DFT results

formula & symmetry & case & functional & local magnetic moment on Ru [Bohr magnetons] \\
\hline
W & Im-3m & solute Ru on the (110) surface, unreconstructed, with the step along [1-11], on the vicinal (5 4 -1) surface with terraces 11.6 Å wide, one Ru per 8.2 Å of step, with Ru attached to the step as an adatom & DFT-PBEsol & 0.0 \\